freestanding rutile-type TiO$_2$ (P42/mnm) nanosheet with (110) faces and a thickness of 6 cation layers, 2×1 cell, bare, doped with 1 Al for Ti and 1 F for O per 38 Å² cell, dopants in the second cation layer
functional: r2SCAN+rVV10
remark: not checked against measurements
solution energy (taking up corundum and HF and giving off rutile TiO2 and H2O): -0.681 eV per Al
vacuum-level step change ΔΔE_vac (doped minus undoped, dopant side minus opposite side): -0.09 eV